Calculated properties

Crystal	Case	Theory	Remark	Result
bare Ru(0001)	reaction C8H20NSi* → CH2* + C7H18NSi* at a full inhibitor layer of butyl(dimethylamino)dimethylsilane (bound by SiMe2(nBu)(NMe2) → SiC8H20N* + ½ H2; 1.9 per nm²), 1.57 nm² cell	transition-state theory on optB88-vdW//r2SCAN+rVV10	r2SCAN+rVV10 missed its lab check on layers' densities and losses; the products may lie far above their lowest places; with estimated vibrations	log10 of the reverse rate constant in s⁻¹ (250 °C) 7.7
NH-terminated TiN(111) (a full NH monolayer on the sites of the next N layer)	reaction Ru(tmm)(CO)3 → Ru(tmm)(CO)2* + CO (Ru(tmm)(CO)3 = tricarbonyl(trimethylenemethane)ruthenium), 0.93 nm² cell	RPBE//r2SCAN+rVV10	r2SCAN+rVV10 missed its lab check on barriers	activation barrier (from the adsorbed state) 1.79 eV; transition-state energy (relative to the separated reactants) 2.07 eV
pristine W(110)	reaction C8H18O3P* → C8H18O2P* + O* at a full inhibitor layer of octylphosphonic acid (bound by OctPO3H2 → PC8H18O3* + ½ H2; 5.4 per nm²), 1.48 nm² cell	optB88-vdW//r2SCAN+rVV10	r2SCAN+rVV10 missed its lab check on layers' densities and losses; the products may lie far above their lowest places	reaction energy (to the adsorbed products) -0.18 eV
H-capped germanium (100)-(2×1) surface, one H on each atom of the dimers	reaction Ge-H* + Si2H6 → Ge-SiH2(SiH3)* + H2, 1.28 nm² cell, gas at 10 Pa	transition-state theory on rev-vdW-DF2//r2SCAN+rVV10	this method missed its lab check on sticking probabilities; other bonds change too	Arrhenius activation energy of the reaction from the adsorbed state (250 °C) 1.50 eV; log10 of the rate constant of the reaction from the adsorbed state in s⁻¹ (250 °C) -1.3; log10 of the reverse rate constant in s⁻¹ (250 °C) -5.5; log10 of the reaction probability per collision (250 °C) -14.5